Computed values

| Crystal | Symmetry | Method | Remark | Result |
|---|---|---|---|---|
| CsBaBr3 | Pnma | hybrid DFT (HSE06) | - | calculated E_gap 5.52 eV |
| tetragonal CuAg2Al | I4/mmm, no. 139 | DFT (r2SCAN) | doubtful | avg. Fermi velocity v_F 12.82 10⁵ m/s |
| orthorhombic LiMgInO3 | Imm2, no. 44 | DFT (PBEsol) | - | E_f -2.14 eV per atom |
| tetragonal Mg2GaSn | I4/mmm, no. 139 | DFT (PBEsol) | - | lowest optical phonon frequency at Γ (imaginary shown as negative) 87.50 cm-1; ρ_ph(300 K) in the ab plane 9.191 μΩ cm; phonon-limited resistivity along the c axis at 300 K 13.06 μΩ cm; electron-phonon coupling constant λ 0.782; electronic mean free path at T = 300 K 7.783 nm |